Computed values

Within r2SCAN+rVV10, an O vacancy near the interface of amorphous Al2O3 on monolayer MoS2 (6.2 Å into the amorphous Al2O3 from interface 1, total charge +1, reaction: H in the O vacancy → the vacancy + H on a nearby anion) (remark: one path at one site in one model; only H's modes are counted; not checked against measurements) is found to have a zero-point energy contribution to the forward reaction barrier for hydrogen (¹H) of -0.041 eV, a zero-point correction to the forward migration or reaction barrier for ²H of -0.029 eV, a ZPE correction to the reverse activation energy (H) of -0.169 eV, a change in reverse barrier height due to zero-point energy, D case of -0.120 eV, a ZPE(final state) − ZPE(initial state), H isotope of 0.128 eV and a reaction-energy shift from zero-point motion for ²H of 0.090 eV.
a near-interface Si dangling bond backed by three Si, HfO2 on Si(001) (0.6 Å into the Si from interface 1, the upper (001) face of Si against HfO2, total charge -1, reaction: Si-H → H in one of that atom's back bonds) was studied in r²SCAN (remark: one path at one site in one model; a carrier stays in the bands, so the reacting atoms have another charge; only H's modes are counted; the same calculation in HSE06 missed its lab check), where its zero-point energy contribution to the forward reaction barrier for hydrogen (¹H) equals -0.053 eV, its zero-point correction to the forward migration or reaction barrier for ²H equals -0.037 eV, its ZPE correction to the reverse activation energy (H) equals -0.016 eV, its change in reverse barrier height due to zero-point energy, D case equals -0.011 eV, its ZPE(final state) − ZPE(initial state), H isotope equals -0.037 eV and its reaction-energy shift from zero-point motion for ²H equals -0.026 eV.
Al2O3/GaN(0001) interface with a nearby oxygen vacancy (2.9 Å into the amorphous Al2O3 from interface 2, the N face, (000-1), of GaN against Al2O3, total charge +1, reaction: H in the O vacancy → the vacancy + H on a nearby anion) was studied in r²SCAN (remark: one path at one site in one model; the products have a lower arrangement; only H's modes are counted; not checked against measurements), where its zero-point energy contribution to the forward reaction barrier for hydrogen (¹H) equals -0.082 eV, its zero-point correction to the forward migration or reaction barrier for ²H equals -0.058 eV, its ZPE correction to the reverse activation energy (H) equals -0.147 eV, its change in reverse barrier height due to zero-point energy, D case equals -0.104 eV, its ZPE(final state) − ZPE(initial state), H isotope equals 0.066 eV and its reaction-energy shift from zero-point motion for ²H equals 0.047 eV.
Within r2SCAN+rVV10, a regular bond between Al and Sn near the interface of amorphous Al2O3 on (001) SnO (0.7 Å into the SnO from interface 1, total charge 0, reaction: Al-Sn + HCl → Al-Cl + H-Sn) (remark: one path at one site in one model; only H's modes are counted; not checked against measurements) is found to have a zero-point energy contribution to the forward reaction barrier for hydrogen (¹H) of -0.081 eV, a zero-point correction to the forward migration or reaction barrier for ²H of -0.057 eV, a ZPE correction to the reverse activation energy (H) of -0.085 eV, a change in reverse barrier height due to zero-point energy, D case of -0.060 eV, a ZPE(final state) − ZPE(initial state), H isotope of 0.003 eV and a reaction-energy shift from zero-point motion for ²H of 0.002 eV.
a near-interface Si dangling bond with three O back-bonds at SiO2/Si-strained Si0.5Ge0.5(001) (3.6 Å into the amorphous SiO2 from interface 2, total charge 0, reaction: Si-H + H′2 → Si-H′ + HH′) was studied in r²SCAN (remark: one path at one site in one model; an end point may not be fully relaxed; the path dips below its end; only H's modes are counted; the same calculation in HSE06 missed its lab check), where its zero-point energy contribution to the forward reaction barrier for hydrogen (¹H) equals -0.016 eV, its zero-point correction to the forward migration or reaction barrier for ²H equals -0.011 eV, its ZPE correction to the reverse activation energy (H) equals 0.030 eV, its change in reverse barrier height due to zero-point energy, D case equals 0.021 eV, its ZPE(final state) − ZPE(initial state), H isotope equals -0.046 eV and its reaction-energy shift from zero-point motion for ²H equals -0.033 eV.
Within r²SCAN, a non-defective Si-O bond near the SiO2-on-4H-SiC interface (polar faces, model 3) (0.2 Å into the amorphous SiO2 from interface 1, the Si face, (0001), of 4H-SiC against SiO2, total charge 0, reaction: Si-O + H2 → Si-H + H-O) (remark: one path at one site in one model; only H's modes are counted; not checked against measurements) is found to have a zero-point energy contribution to the forward reaction barrier for hydrogen (¹H) of 0.036 eV, a zero-point correction to the forward migration or reaction barrier for ²H of 0.026 eV, a ZPE correction to the reverse activation energy (H) of -0.144 eV, a change in reverse barrier height due to zero-point energy, D case of -0.102 eV, a ZPE(final state) − ZPE(initial state), H isotope of 0.180 eV and a reaction-energy shift from zero-point motion for ²H of 0.127 eV.
V_O near the a-Hf0.5Zr0.5O2/a-SiO2 interface (2.7 Å into the amorphous Hf0.5Zr0.5O2 from interface 1, total charge +1, reaction: H in the O vacancy → the vacancy + H on a nearby anion) was studied in r²SCAN (remark: one path at one site in one model; only H's modes are counted; not checked against measurements), where its zero-point energy contribution to the forward reaction barrier for hydrogen (¹H) equals 0.055 eV, its zero-point correction to the forward migration or reaction barrier for ²H equals 0.039 eV, its ZPE correction to the reverse activation energy (H) equals -0.046 eV, its change in reverse barrier height due to zero-point energy, D case equals -0.033 eV, its ZPE(final state) − ZPE(initial state), H isotope equals 0.101 eV and its reaction-energy shift from zero-point motion for ²H equals 0.071 eV.
an interface-adjacent O vacancy for o-HfO2(100) on a-SiO2 (5.0 Å into the amorphous SiO2 from interface 1, total charge 0, reaction: Si-Si + a free H atom → Si• + H-Si, or a bridge of H) was studied in r²SCAN (remark: one path at one site in one model; an end point may not be fully relaxed; may include a change elsewhere in the stack; the start is hardly a minimum; only H's modes are counted; not checked against measurements), where its zero-point energy contribution to the forward reaction barrier for hydrogen (¹H) equals 0.001 eV, its zero-point correction to the forward migration or reaction barrier for ²H equals 0.001 eV, its ZPE correction to the reverse activation energy (H) equals -0.206 eV, its change in reverse barrier height due to zero-point energy, D case equals -0.146 eV, its ZPE(final state) − ZPE(initial state), H isotope equals 0.207 eV and its reaction-energy shift from zero-point motion for ²H equals 0.146 eV.
an As dangling bond (backed by one Al, one Ga and one In) near the interface of Al2O3 on As-terminated In0.5Ga0.5As(001) (1.1 Å into the In0.5Ga0.5As from interface 1, the upper As-terminated (001) face of In0.5Ga0.5As against Al2O3, total charge 0, reaction: As-H + H2O → As-OH + H2) was studied in r²SCAN (remark: one path at one site in one model; an end point may not be fully relaxed; may include a change elsewhere in the stack; more than one step, with one saddle converged; the path dips below its end; only H's modes are counted, with one too many at the saddle; not checked against measurements), where its zero-point energy contribution to the forward reaction barrier for hydrogen (¹H) equals -0.022 eV, its zero-point correction to the forward migration or reaction barrier for ²H equals -0.016 eV, its ZPE correction to the reverse activation energy (H) equals 0.068 eV, its change in reverse barrier height due to zero-point energy, D case equals 0.048 eV, its ZPE(final state) − ZPE(initial state), H isotope equals -0.090 eV and its reaction-energy shift from zero-point motion for ²H equals -0.064 eV.
(CH3)3CN ligand loss, Mo((CH3)3CN)2(N(CH3)2)2(ads) → Mo((CH3)3CN)(N(CH3)2)2(ads) + (CH3)3CN(ads), on Mo(110) with 24.0 B atoms/nm² preadsorbed (A = 1.75 nm²) was studied in rev-vdW-DF2 (remark: the saddle has no imaginary mode on a rigid slab; the surface itself rearranges; the search may have missed a lower arrangement of the layer; DFT didn't follow the whole path), where its zero-point energy correction to the forward activation energy equals -0.07 eV.
an O vacancy near the HfO2/SiO2/Si0.75Ge0.25(001) interface (Si0.75Ge0.25 strained to Si) (0.3 Å into the Si0.75Ge0.25 from interface 1, the upper (001) face of Si0.75Ge0.25 against SiO2, total charge 0, reaction: Si-Si + H2 → Si-H + H-Si) was studied in r²SCAN (remark: one path at one site in one model; only H's modes are counted; not checked against measurements), where its zero-point energy contribution to the forward reaction barrier for hydrogen (¹H) equals -0.041 eV, its zero-point correction to the forward migration or reaction barrier for ²H equals -0.029 eV, its ZPE correction to the reverse activation energy (H) equals -0.095 eV, its change in reverse barrier height due to zero-point energy, D case equals -0.067 eV, its ZPE(final state) − ZPE(initial state), H isotope equals 0.054 eV and its reaction-energy shift from zero-point motion for ²H equals 0.038 eV.
Within r²SCAN, a Si dangling bond (backed by two O and one Si) near the interface of SiO2 on Si(111) (1.4 Å into the amorphous SiO2 from interface 1, total charge 0, reaction: Si-H → bare Si + H in a nearby bond) (remark: one path at one site in one model; the end is hardly a minimum; the products have a lower arrangement; only H's modes are counted, with one too many at the saddle; the same calculation in HSE06 missed its lab check) is found to have a zero-point energy contribution to the forward reaction barrier for hydrogen (¹H) of -0.038 eV, a zero-point correction to the forward migration or reaction barrier for ²H of -0.027 eV, a ZPE correction to the reverse activation energy (H) of -0.003 eV, a change in reverse barrier height due to zero-point energy, D case of -0.002 eV, a ZPE(final state) − ZPE(initial state), H isotope of -0.036 eV and a reaction-energy shift from zero-point motion for ²H of -0.025 eV.